First-principles data

Calculations on a Ga atom (bonded to 4 O; 3.94 Å from the defect) at interstitial H (charge -1; as H on metal; nearest metals In at 1.8 Å, Zn at 2.0 Å, Zn at 2.5 Å, Ga at 3.2 Å and Zn at 3.2 Å) in a-InGaZnO₄ obtained at a quenching rate of 270 K ps⁻¹ with HSE06 on r2SCAN geometries (remark: such values missed their lab check; a learned potential made the glass; usually not the lowest form at this charge; includes a lasting rearrangement of the glass) yield a quadrupole coupling C_Q of ⁷¹Ga of 19.2 MHz.